First-principles data

At the DFT (LDA) level, a neutral Bi-on-Sb antisite (next to 3 Sb and 3 Te) in Ge2BiSb3Te8 in P1 (28-atom cell, from the pure elements) (remark: doubtful: it includes the strain energy of another functional's geometry) shows an energy of formation of -0.06 eV.
At the DFT (LDA) level, sulfur-site arsenic in tetragonal Ge1 S4 Si1 in I-4 (site fraction 1/20) (remark: doubtful: it includes the strain energy of another functional's geometry) shows an energy of substitution of 2.01 eV.
According to DFT-r2SCAN, iridium-site platinum in rhombohedral Al4 Cu1 Ir1 in R-3m (site fraction 1/4) has an energy of substitution of -0.53 eV.
At the DFT-PBEsol level, tetragonal Co1 Ni1 Si4 in P4/mmm (remark: doubtful) shows a density of states within about 0.4 eV of the Fermi energy of 0.200 states/eV per atom.
According to HSE06@PBE, trigonal Al1 As1 In1 P1 in P3m1 has a computed minimum direct band gap of 1.940 eV.
According to PET-OMAD-S (machine-learned potential), a sheet of PbSnSe3 in R3m (1 layer) (remark: doubtful: it includes the strain energy of another functional's geometry) has a ΔE$_f$ of -0.33 eV/atom.
According to DFT (LDA), a neutral selenium vacancy defect in orthorhombic Cd4 S3 Se1 in Pmm2 (calculated in a cell of 32 atoms) has a computed maximum gap around the Fermi energy of 1.191 eV and a computed energy gap between occupied and unoccupied states of 1.191 eV.
According to DFT-PBE, a free-standing 2D crystal of Ga2 In4 Se5 Te1 has an E$_{vac}$ − E$_{VBM}$ of 5.52 eV.
At the rigid-ion Morse (force field) level, LiNbO3-type MgSiO$_3$ shows an elastic tensor component C$_{44}$ of 77.20 GPa, a ν$_H$ of 0.305, a speed of sound (longitudinal, polycrystalline) of 9.418 km s⁻¹, a polycrystalline transverse sound velocity of 4.987 km s⁻¹ and a Debye temperature from elastic constants of 801.0 K. Experiment gives MgSiO3 (bridgmanite, Pnma) a transverse speed of sound of 6.69 km/s. Experiment gives MgSiO3 (orthorhombic) a Poisson's ratio of 0.216 (single crystal, 298 K, Hill average from single-crystal elastic constants, Brillouin scattering). Experiment gives MgSiO3 (perovskite, Pnma) a longitudinal speed of sound of 10.86 km/s (298 K, ultrasonic). Experiment gives MgSiO3 (phase not stated) a Debye temperature of 710 K.
According to HSEsol, a (110) film of SnO2 (about 7 Å thick, with Zr for the outermost Sn) has an E$_{vac}$ − E$_{VBM}$ of 7.10 eV.
At the DFT (LDA) level, the (11-20) surface of Al2O3 in R-3 (9.7 Å film) (remark: doubtful: it includes the strain energy of another functional's geometry) shows a surface energy σ of 2.25 J/m^2. In the lab, Al2O3 (phase not stated) shows a mean surface energy of 0.905 J/m² (polycrystal).
At the DFT-r2SCAN level, hexagonal Ag3 Li1(10-11) in P6$_3$/mmc (10.1 Å thick film) shows a work function of 3.49 eV.
According to DFT-r2SCAN, monoclinic Ge1 Hf1 O7 Sc2(010) in Cm (13.2 Å thick film) has an E$_{vac}$ − E$_{VBM}$ of 6.92 eV.
At the DFT-PBEsol level, zinc-blende AlP shows a volume per atom of 20.4 A^3/atom.
At the DFT-PBE level, orthorhombic C1 Ge2 Si2 Sn1(100) in Imm2 (5.8 Å thick film) shows a surface energy σ of 1.02 J/m^2.
At the optB88-vdW level, a neutral sulfur vacancy defect in hexagonal As2 Hf3 S3 in P-62m (calculated in a cell of 24 atoms) (remark: doubtful: the average over energy may be far from the value at the Fermi level itself, and can even change the other way) shows a density of states within about 0.4 eV of the Fermi energy of 0.227 states/eV per atom.
At the DFT-PBEsol level, tetragonal Al1 B1 In2 N4 in I-4 shows a cell length a of 4.562 Å and a cell parameter along the c axis of 8.535 Å.
According to PBE+D3(BJ), a free-standing 2D crystal of orthorhombic Mo1 Nb1 S4 in Pmma (2L) has a density of states within about 0.2 eV of the Fermi energy of 0.505 states/eV per atom.
According to DFT-PBEsol, the (110) surface of CrFeNiCu in P4mm (5.2 Å film) (remark: doubtful) has a density of states within about 0.2 eV of the Fermi energy of 0.961 states/eV per atom, a spin polarization near the Fermi level of -27.66 % and a maximum site-projected spin moment of 2.865 Bohr magnetons.
At the PBE+D3 level, a neutral Sb vacancy in BiSbN2F2 in C2/c (24-atom cell, from the pure elements) (remark: doubtful: it includes the strain energy of another functional's geometry) shows an energy of formation of 8.11 eV.
At the MACE-MPA-0 (machine-learned potential) level, orthorhombic S2 Se2 Te1 Zn5 in Imm2 shows a ΔE$_f$ of -0.68 eV/atom.
At the MACE-MPA-0 (machine-learned potential) level, the (001) surface of scheelite-type CaMoO4 in I41/a (8.5 Å film) shows a surface energy σ of 0.48 J/m^2.
According to DFT-HSE06, a (110) film of InAs (about 13 Å thick, with Sb for the outermost As) has a computed bandgap of 0.97 eV.
According to DFT-r2SCAN, neutral indium on the gallium site (site 3 of 3) in trigonal Al1 Ga3 In4 N8 in P3m1 (calculated in a cell of 48 atoms) has an average outward displacement of the defect's nearest neighbors of 0.158 Å and a largest host-atom relaxation distance of 0.160 Å.